DFT results

Compound; Space group; Case; Method; Result
orthorhombic La3NbO7; C2221; tin-for-niobium substitution (Sn_Nb), 1 of 4 replaced; r2SCAN0; "calculated energy gap between occupied and unoccupied states 3.131 eV; net spin magnetization integrated over the cell 1 Bohr magnetons; largest local spin magnetic moment μ_spin 0.495 Bohr magnetons"
trigonal BaCaAu2As2; P-3m1; -; HISS+SOC; calculated energy gap between occupied and unoccupied states 0.000 eV
trigonal Cd3Hg3S5Te; P3m1; neutral cadmium-on-mercury antisite (Cd_Hg) (site 1 of 3), 36 atoms per supercell; r2SCAN; calculated energy gap between occupied and unoccupied states 0.000 eV
Ca3AsP2; P-62m; neutral Ca vacancy (site 1 of 2), 36-atom cell; LDA; calculated energy gap between occupied and unoccupied states 0.000 eV
orthorhombic Cd4STe3; Amm2; arsenic-for-tellurium substitution (As_Te) (site 2 of 2), 1 of 12 replaced; PBEsol; calculated energy gap between occupied and unoccupied states 0.000 eV
rhombohedral CdSbO3; R3; neutral cadmium vacancy (V_Cd) (site 2 of 2), 30 atoms per supercell; PBEsol; calculated energy gap between occupied and unoccupied states 0.000 eV
rhombohedral CdAl4Sb4S; R3m; selenium-for-antimony substitution (Se_Sb) (site 3 of 4), 1 of 16 replaced; B1WC; calculated energy gap between occupied and unoccupied states 0.000 eV
monoclinic La3NPSb; P21/m; yttrium-for-lanthanum substitution (Y_La) (16-fold site), 1 of 12 replaced; PBEsol; calculated energy gap between occupied and unoccupied states 0.000 eV